r2SCAN predicts that BaLa2O2 (I4/mmm) has a net magnetization of 0.00 μB/atom.
r2SCAN predicts that a (10-2) slab of GaCaBaF7 (P21/c) has a surface energy per unit area of 0.36 J/m^2.
r2SCAN predicts that Co5TiSc4 (P4/mmm) has a D_calc of 5.78 g/cm³, an energy relative to competing phases of 6 meV atom⁻¹, an E_coh per atom of 4.75 eV/atom and an electronic DOS g(EF) of 0.35 per eV per atom.
PET-MAD, in a cluster expansion on structures that the potential relaxed and DFT didn't gives AlGa6La2 (P-3m1) (pair: Al Ga) (remark: or higher) a temperature of complete disorder from a cluster expansion fitted to a machine-learned potential of 4000 K.
r2SCAN predicts that CaLa2O2 (I4/mmm) has a K0 of 29 GPa.
HSE06 gives SbS2 (C2/m) a calculated band gap of 1.72 eV.
r²SCANh gives ordered Mg0.9375Zn0.0625S (Im-3m) a D_calc of 2.80 g/cm³ and an energy relative to competing phases of 23 meV atom⁻¹.
r²SCAN+rVV10 gives a (0001) slab of Cr3Zn3O8 (R-3m) a surface energy per unit area of 1.46 J/m^2.